First-principles data

r2SCAN+rVV10 predicts that one CO2 molecule on free-standing monolayer h-BN with a triangular nine-atom hole (six B and three N) whose 9 rim atoms each carry one H (in its physisorption well) has a minimum distance between C of the molecule and B of the sheet of 3.34 Å, a minimum distance between O of the molecule and N of the sheet of 3.16 Å, a longest C-O bond length in the molecule of 1.174 Å, a maximal single-atom displacement in the host sheet of 0.09 Å and a M_tot (spin) of 0.00 μ_B.